Calculations on a Zn atom (bonded to 5 O at 1.91 to 2.21 Å) in low-density a-InGaZnO4 (ρ = 5.24 g/cm³) (defect-free quenched configuration #1) with r²SCAN with semicore states (remark: such values missed their lab check; a learned potential made the glass) yield an electric quadrupole interaction constant C_Q(⁶⁷Zn) of -28.3 MHz.
Calculations on a Zn atom (bonded to 4 O; 3.41 Å from the defect) at an O vacancy holding two H (charge +2; as one H on metal and a hydroxyl; the missing O was bonded to 1 In and 3 Zn; nearest metals Zn at 1.9 Å, Zn at 1.9 Å, In at 2.4 Å, Zn at 2.5 Å and Zn at 3.0 Å) in In-Zn-O in the amorphous phase (In:Zn at. ratio 1:3) with LAK on r²SCAN geometries (remark: such values missed their lab check; a learned potential made the glass) yield an electric quadrupole interaction constant C_Q(⁶⁷Zn) of -11.8 MHz.
With LAK on r²SCAN geometries, we obtain for a Zn atom (bonded to 4 O at 1.89 to 2.03 Å) in amorphous In-Ga-Zn-O (In:Ga:Zn = 1:1:2) (defect-free quenched configuration #2) (remark: such values missed their lab check; a learned potential made the glass) an electric quadrupole interaction constant C_Q(⁶⁷Zn) of -22.7 MHz.
Calculations on a Zn atom (bonded to 4 O at 1.94 to 2.06 Å) (the higher in coupling of 2 such) in In-Zn-O in the amorphous phase (In:Zn at. ratio 1:5) (defect-free quenched configuration #2) with r2SCAN (remark: such values missed their lab check; a learned potential made the glass) yield an electric quadrupole interaction constant C_Q(⁶⁷Zn) of 19.4 MHz and a quadrupole asymmetry parameter η of 0.32.
With HSE06 on r²SCAN geometries, we obtain for a Zn atom (bonded to 4 O at 1.92 to 2.10 Å) in In-Zn-O in the amorphous phase (In:Zn at. ratio 1:2) (defect-free quenched configuration #2) (remark: such values missed their lab check; a learned potential made the glass) an electric quadrupole interaction constant C_Q(⁶⁷Zn) of 25.7 MHz.
Calculations on a Zn atom (bonded to 4 O; 3.79 Å from the defect) at interstitial H (charge -1; as H on metal; nearest metals Zn at 1.7 Å, In at 1.9 Å, Zn at 2.5 Å, Zn at 3.2 Å and In at 3.3 Å) in amorphous In-Zn oxide (In:Zn = 1:1) with HSE06 on r²SCAN geometries (remark: such values missed their lab check; a learned potential made the glass; usually not the lowest form at this charge) yield an electric quadrupole interaction constant C_Q(⁶⁷Zn) of -22.8 MHz.
Calculations on a Zn atom (bonded to 4 O; 2.23 Å from the defect) at an O vacancy (charge +2; the missing O was bonded to 2 In, 1 Ga and 1 Zn; nearest metals In at 2.0 Å, Zn at 2.2 Å, Ga at 2.3 Å, In at 2.7 Å and Zn at 3.3 Å) in amorphous In-Ga-Zn-O (In:Ga:Zn = 1:3:6) with HSE06 on r²SCAN geometries (remark: such values missed their lab check; a learned potential made the glass; includes a lasting rearrangement of the glass) yield an electric quadrupole interaction constant C_Q(⁶⁷Zn) of 24.1 MHz.
With LAK on r²SCAN geometries, we obtain for a Zn atom (neighbours O at 2.01, 2.01 and 2.15 Å; H at 1.68 Å; nearest metal Ga at 3.06 Å; 1.68 Å from the defect) at interstitial H (charge -1; as H on metal; nearest metals Zn at 1.7 Å, Ga at 1.7 Å, Zn at 3.1 Å, Ga at 3.2 Å and Zn at 3.2 Å) in amorphous Ga-Zn oxide (Ga:Zn = 5:1) (remark: such values missed their lab check; a learned potential made the glass; usually not the lowest form at this charge; includes a lasting rearrangement of the glass) an electric quadrupole interaction constant C_Q(⁶⁷Zn) of -18.7 MHz and a quadrupole asymmetry parameter η of 0.89.
With r2SCAN, we obtain for a Zn atom (bonded to 4 O at 1.88 to 2.07 Å) in amorphous In-Ga-Zn-O (In:Ga:Zn = 1:1:4) (defect-free quenched configuration #2) (remark: such values missed their lab check; a learned potential made the glass) an electric quadrupole interaction constant C_Q(⁶⁷Zn) of 21.1 MHz and a quadrupole asymmetry parameter η of 0.85.
Calculations on a Zn atom (bonded to 4 O; 3.83 Å from the defect) at interstitial H (charge +1; as a hydroxyl; nearest metals Ga at 2.2 Å, Ga at 2.3 Å, Ga at 2.6 Å, Ga at 2.8 Å and Ga at 3.4 Å) in Ga-Zn-O in the amorphous phase (Ga:Zn at. ratio 2:1) with LAK on r²SCAN geometries (remark: such values missed their lab check; a learned potential made the glass) yield an electric quadrupole interaction constant C_Q(⁶⁷Zn) of 24.2 MHz.
With LAK on r²SCAN geometries, we obtain for a Zn atom (bonded to 4 O at 1.91 to 2.02 Å) (the highest in coupling of 3 such) in Ga-Zn-O in the amorphous phase (Ga:Zn at. ratio 1:5) (defect-free quenched configuration #1) (remark: such values missed their lab check; a learned potential made the glass) an electric quadrupole interaction constant C_Q(⁶⁷Zn) of 24.2 MHz.
With r²SCAN with semicore states, we obtain for a Zn atom (bonded to 4 O at 1.91 to 2.07 Å) in amorphous In-Ga-Zn-O (In:Ga:Zn = 1:3:2) (defect-free quenched configuration #7) (remark: such values missed their lab check; a learned potential made the glass) an electric quadrupole interaction constant C_Q(⁶⁷Zn) of 25.1 MHz.
Calculations on a Zn atom (bonded to 4 O at 1.90 to 2.10 Å) in In-Zn-O in the amorphous phase (In:Zn at. ratio 2:1) (defect-free quenched configuration #2) with r2SCAN (remark: such values missed their lab check; a learned potential made the glass) yield an electric quadrupole interaction constant C_Q(⁶⁷Zn) of 19.6 MHz and a quadrupole asymmetry parameter η of 0.78.
With r2SCAN, we obtain for a Zn atom (bonded to 4 O; 3.85 Å from the defect) at an O vacancy (charge +2; the missing O was bonded to 1 In, 1 Ga and 1 Zn; nearest metals Zn at 2.1 Å, Ga at 2.4 Å, In at 2.5 Å, In at 3.0 Å and Zn at 3.0 Å) in amorphous In-Ga-Zn-O (In:Ga:Zn = 4:2:3) (remark: such values missed their lab check; a learned potential made the glass) an electric quadrupole interaction constant C_Q(⁶⁷Zn) of 20.7 MHz and a quadrupole asymmetry parameter η of 0.74.
Calculations on a Zn atom (bonded to 4 O at 1.92 to 2.17 Å) in amorphous In-Ga-Zn oxide (In:Ga:Zn = 5:1:3) (defect-free, quenched sample 4) with LAK on r²SCAN geometries (remark: such values missed their lab check; a learned potential made the glass) yield an electric quadrupole interaction constant C_Q(⁶⁷Zn) of 21.8 MHz.
Calculations on a Zn atom (bonded to 4 O; 3.67 Å from the defect) at an O vacancy holding one H (charge +1; as H on metal; the missing O was bonded to 3 In; nearest metals In at 2.1 Å, In at 2.2 Å, In at 2.6 Å, Zn at 3.3 Å and Zn at 3.5 Å) in amorphous In-Ga-Zn-O (In:Ga:Zn = 3:1:2) with r2SCAN (remark: such values missed their lab check; a learned potential made the glass) yield an electric quadrupole interaction constant C_Q(⁶⁷Zn) of -21.1 MHz and a quadrupole asymmetry parameter η of 0.74.